Simulation summary

Task: estimate the r²SCAN result for LiFe4N4 (space group P-4).
Answer: magnetic moment 0.00 Bohr magnetons per atom

Task: estimate the r2SCAN+rVV10 result for WRh2O7 (space group Pmm2) (remark: the magnetic order is undecided).
Answer: magnetic moment 0.00 Bohr magnetons per atom

Task: estimate the r2SCAN+rVV10 result for Bi2AlIn (space group R-3m).
Answer: formation energy from the elements 0.08 eV per atom

Task: estimate the r2SCAN+U result for TiFeO3 (space group P-1).
Answer: maximum local magnetic moment 3.42 Bohr magnetons, spontaneous magnetization 0.00 T and energy by which FM order is favored over the best competing order -3 meV per magnetic atom
In experiments on TiFeO3 (ilmenite, R-3), the ordered moment is 4 μB (for Fe).

Task: estimate the r2SCAN+rVV10 result for RuWO5 (space group P21/c).
Answer: magnetic moment 0.00 Bohr magnetons per atom

Q: What does r2SCAN+U+rVV10 give for Ni9CuO10 (space group P-1)?
A: The K_0 is 216 GPa.

Q: What does HSE06 give for MoNa3N3 (space group Cmc21)?
A: The calculated band gap E_g is 2.40 eV.

Q: What does r²SCAN give for Al3Be6Mg2CaN9 (space group P63)?
A: The K_0 is 186 GPa.

Q: What does r2SCAN+U give for MnBeF6 (space group Cc)?
A: The volumetric mass density is 3.31 g/cm³ and the energy relative to competing phases is 7 meV per atom.

Task: estimate the r2SCANh result for LaScB6H24 (space group P-31c).
Answer: formation energy from the elements -0.31 eV per atom

Q: What does r2SCAN+U give for PtNi2CuO5 (space group P2/m)?
A: The volumetric mass density is 7.84 g/cm³ and the energy relative to competing phases is 60 meV per atom.

Task: estimate the r2SCAN+rVV10 result for Mg2TeSe (space group I-42d).
Answer: volume 29.5 A^3/atom